DFT results

crystal, space group, case, functional, remark, result
O₄Sc₂Sr, Cmcm, "Bi atom occupying a Sc lattice site (Bi_Sc), 1 in 12", HSE06, -, calculated widest DOS gap near the Fermi level EF 3.392 eV; calculated E_LUMO − E_HOMO 3.392 eV
AlBa₄Zn, P4/mmm, -, SCAN+rVV10, -, density of electronic states g(E) within roughly 0.4 eV on either side of the Fermi level 0.892 states/eV per atom
MoS₆WZr, -, "neutral S vacancy (V_S) (next to 2 Mo and 1 W) in a sheet, 27-atom cell", HSE06, doubtful, calculated widest DOS gap near the Fermi level EF 0.495 eV
La2Pd2Cu, C2/m, "Zn substituting for Cu, 1 in 6", PET-OMat-S (machine-learned potential), -, energy of substitution -0.48 eV